Calculated properties

We ran r2SCAN+rVV10 shifted to the HSE06 gap on C17H14CuN5S (P-1) and found that its refractive index at long wavelengths is 1.83, its electronic permittivity is 3.35, its refractive index at 589 nm is 1.89, its birefringence at long wavelengths is 0.185, its birefringence at 589 nm is 0.209 and its Abbe number is 18.
When RbBe4(BO3)3 (Pnma) is calculated with r2SCAN shifted to the HSE06 gap, the refractive index at long wavelengths is 1.56, the electronic permittivity is 2.45, the refractive index at 589 nm is 1.57, the birefringence at long wavelengths is 0.040, the birefringence at 589 nm is 0.042 and the Abbe number is 86.
We ran r2SCAN shifted to the HSE06 gap on TaMg2Na3O6 (C2/m) and found that its refractive index at long wavelengths is 1.79, its electronic permittivity is 3.19, its refractive index at 589 nm is 1.81, its birefringence at long wavelengths is 0.053, its birefringence at 589 nm is 0.057 and its Abbe number is 41.
When C10H24Br3HgN (P-1) is calculated with r2SCAN+rVV10 shifted to the HSE06 gap, the refractive index at long wavelengths is 1.72, the electronic permittivity is 2.96, the refractive index at 589 nm is 1.76, the birefringence at long wavelengths is 0.056, the birefringence at 589 nm is 0.067 and the Abbe number is 25.
When brannerite-type MnV2O6 (C2/m) is calculated with r2SCAN+U shifted to the HSE06 gap, the refractive index at long wavelengths is 2.45, the electronic permittivity is 6.02, the refractive index at 589 nm is 2.69, the birefringence at long wavelengths is 0.287, the birefringence at 589 nm is 0.398 and the onset of direct absorption at 1 per μm is 2.36 eV.
When AlLa2NaS5 (Cmc2_1) is calculated with r2SCAN shifted to the HSE06 gap, the refractive index at long wavelengths is 2.41, the electronic permittivity is 5.81, the refractive index at 589 nm is 2.55, the birefringence at long wavelengths is 0.049, the birefringence at 589 nm is 0.050 and the onset of direct absorption at 1 per μm is 2.69 eV.
We ran r2SCAN+rVV10 shifted to the HSE06 gap on NaAcS2 (I41/amd) and found that its refractive index at long wavelengths is 2.15, its electronic permittivity is 4.63, its refractive index at 589 nm is 2.24, its birefringence at long wavelengths is 0.002, its birefringence at 589 nm is 0.003 and its Abbe number is 17.
When Mg2Ba2As2O (P6_3/mmc) is calculated with r2SCAN+rVV10 shifted to the HSE06 gap, the refractive index at long wavelengths is 2.64, the electronic permittivity is 6.97, the refractive index at 589 nm is 3.06, the birefringence at long wavelengths is 0.250, the birefringence at 589 nm is 0.463 and the onset of direct absorption at 1 per μm is 2.28 eV.
We ran r2SCAN shifted to the HSE06 gap on Cu4O(AsO4)2 (P-1) and found that its refractive index at long wavelengths is 1.93, its electronic permittivity is 3.73, its refractive index at 589 nm is 1.99, its birefringence at long wavelengths is 0.139, its birefringence at 589 nm is 0.163 and its Abbe number is 20.
We ran r2SCAN+U shifted to the HSE06 gap on Mn2NaCl6 (C2/m) and found that its refractive index at long wavelengths is 2.69, its electronic permittivity is 7.22, its refractive index at 589 nm is 2.04, its birefringence at long wavelengths is 1.789, its birefringence at 589 nm is 0.572 and its onset of direct absorption at 1 per μm is 0.63 eV.
We ran r2SCAN+rVV10 shifted to the HSE06 gap on CdBiBr (Cm) and found that its refractive index at long wavelengths is 3.00, its electronic permittivity is 9.02, its refractive index at 589 nm is 3.46, its birefringence at long wavelengths is 0.304, its birefringence at 589 nm is 0.701 and its onset of direct absorption at 1 per μm is 1.33 eV.
When C2H4N6O4 (P-1) is calculated with r2SCAN+rVV10 shifted to the HSE06 gap, the refractive index at long wavelengths is 1.78, the electronic permittivity is 3.17, the refractive index at 589 nm is 1.84, the birefringence at long wavelengths is 0.370, the birefringence at 589 nm is 0.425 and the Abbe number is 16.
We ran r2SCAN+rVV10 shifted to the HSE06 gap on Tl3SeBr (C2/m) and found that its refractive index at long wavelengths is 3.06, its electronic permittivity is 9.34, its refractive index at 589 nm is 3.56, its birefringence at long wavelengths is 0.277, its birefringence at 589 nm is 0.267 and its onset of direct absorption at 1 per μm is 1.36 eV.
When Pt4SrP6 (C2/c) is calculated with r2SCAN shifted to the HSE06 gap, the refractive index at long wavelengths is 3.95, the electronic permittivity is 15.6, the refractive index at 589 nm is 4.67, the birefringence at long wavelengths is 0.128, the birefringence at 589 nm is 0.255 and the onset of direct absorption at 1 per μm is 1.10 eV.
We ran r2SCAN+rVV10 shifted to the HSE06 gap on YLa2Rb3S6 (C2/m) and found that its refractive index at long wavelengths is 2.13, its electronic permittivity is 4.52, its refractive index at 589 nm is 2.22, its birefringence at long wavelengths is 0.096, its birefringence at 589 nm is 0.119 and its Abbe number is 15.
We ran r2SCAN+rVV10 shifted to the HSE06 gap on C6H4ClIO (P2_1/c) and found that its refractive index at long wavelengths is 1.86, its electronic permittivity is 3.45, its refractive index at 589 nm is 1.91, its birefringence at long wavelengths is 0.318, its birefringence at 589 nm is 0.355 and its Abbe number is 22.
We ran r2SCAN shifted to the HSE06 gap on Ti2K2O3Se2 (C2/m) and found that its refractive index at long wavelengths is 2.22, its electronic permittivity is 4.91, its refractive index at 589 nm is 2.40, its birefringence at long wavelengths is 0.499, its birefringence at 589 nm is 0.719 and its onset of direct absorption at 1 per μm is 2.54 eV.
We ran r2SCAN+U+rVV10 shifted to the HSE06 gap on molybdenum oxide trifluoride (Cm) and found that its refractive index at long wavelengths is 2.13, its electronic permittivity is 4.55, its refractive index at 589 nm is 2.54, its birefringence at long wavelengths is 0.477, its birefringence at 589 nm is 1.324 and its onset of direct absorption at 1 per μm is 1.99 eV.
We ran r2SCAN shifted to the HSE06 gap on GaCa3P3 (Cmce) and found that its refractive index at long wavelengths is 2.84, its electronic permittivity is 8.06, its refractive index at 589 nm is 3.28, its birefringence at long wavelengths is 0.079, its birefringence at 589 nm is 0.217 and its onset of direct absorption at 1 per μm is 1.86 eV.
We ran r2SCAN shifted to the HSE06 gap on MgIrF6 (R-3) and found that its refractive index at long wavelengths is 1.64, its electronic permittivity is 2.68, its refractive index at 589 nm is 1.85, its birefringence at long wavelengths is 0.038, its birefringence at 589 nm is 0.279 and its onset of direct absorption at 1 per μm is 2.19 eV.
When C6H7O3F (P1) is calculated with r2SCAN+rVV10 shifted to the HSE06 gap, the refractive index at long wavelengths is 1.60, the electronic permittivity is 2.57, the refractive index at 589 nm is 1.61, the birefringence at long wavelengths is 0.059, the birefringence at 589 nm is 0.061 and the Abbe number is 83.
We ran r2SCAN shifted to the HSE06 gap on NaCaAsO4 (Pnma) and found that its refractive index at long wavelengths is 1.64, its electronic permittivity is 2.68, its refractive index at 589 nm is 1.65, its birefringence at long wavelengths is 0.027, its birefringence at 589 nm is 0.028 and its Abbe number is 55.
When GaYO3 (P6_3/mmc) is calculated with r2SCAN shifted to the HSE06 gap, the refractive index at long wavelengths is 1.91, the electronic permittivity is 3.63, the refractive index at 589 nm is 1.94, the birefringence at long wavelengths is 0.024, the birefringence at 589 nm is 0.025 and the Abbe number is 43.
When KCu2F5 (C2/c) is calculated with r2SCAN shifted to the HSE06 gap, the refractive index at long wavelengths is 1.52, the electronic permittivity is 2.31, the refractive index at 589 nm is 1.54, the birefringence at long wavelengths is 0.096, the birefringence at 589 nm is 0.107 and the Abbe number is 38.
When C9H9N5O (P-1) is calculated with r2SCAN+rVV10 shifted to the HSE06 gap, the refractive index at long wavelengths is 1.95, the electronic permittivity is 3.81, the refractive index at 589 nm is 2.15, the birefringence at long wavelengths is 0.815, the birefringence at 589 nm is 1.137 and the onset of direct absorption at 1 per μm is 2.56 eV.
When Pb4CaS5 (Immm) is calculated with r2SCAN+rVV10 shifted to the HSE06 gap, the refractive index at long wavelengths is 3.29, the electronic permittivity is 10.9, the refractive index at 589 nm is 3.98, the birefringence at long wavelengths is 0.176, the birefringence at 589 nm is 0.327 and the onset of direct absorption at 1 per μm is 1.57 eV.
When Mg2SiS4 (I-42m) is calculated with r2SCAN shifted to the HSE06 gap, the refractive index at long wavelengths is 2.01, the electronic permittivity is 4.06, the refractive index at 589 nm is 2.07, the birefringence at long wavelengths is 0.031, the birefringence at 589 nm is 0.031 and the Abbe number is 26.
When K2CdCr2O8·2H2O (P-1) is calculated with r2SCAN shifted to the HSE06 gap, the refractive index at long wavelengths is 1.86, the electronic permittivity is 3.45, the refractive index at 589 nm is 1.92, the birefringence at long wavelengths is 0.029, the birefringence at 589 nm is 0.030 and the Abbe number is 20.
We ran r2SCAN+rVV10 shifted to the HSE06 gap on C13H9Cu2IN4 (P2_1/m) and found that its refractive index at long wavelengths is 2.08, its electronic permittivity is 4.31, its refractive index at 589 nm is 2.23, its birefringence at long wavelengths is 0.536, its birefringence at 589 nm is 0.649 and its onset of direct absorption at 1 per μm is 2.58 eV.
When Ti2Mg2BaO7 (Imm2) is calculated with r2SCAN shifted to the HSE06 gap, the refractive index at long wavelengths is 2.08, the electronic permittivity is 4.32, the refractive index at 589 nm is 2.14, the birefringence at long wavelengths is 0.051, the birefringence at 589 nm is 0.067 and the Abbe number is 25.
We ran r2SCAN shifted to the HSE06 gap on CdLaPO (R-3m) and found that its refractive index at long wavelengths is 2.75, its electronic permittivity is 7.59, its refractive index at 589 nm is 3.03, its birefringence at long wavelengths is 0.085, its birefringence at 589 nm is 0.117 and its onset of direct absorption at 1 per μm is 2.68 eV.
We ran r2SCAN+rVV10 shifted to the HSE06 gap on Tl4Dy3ScS8 (R-3m) and found that its refractive index at long wavelengths is 2.63, its electronic permittivity is 6.92, its refractive index at 589 nm is 2.83, its birefringence at long wavelengths is 0.094, its birefringence at 589 nm is 0.121 and its onset of direct absorption at 1 per μm is 3.00 eV.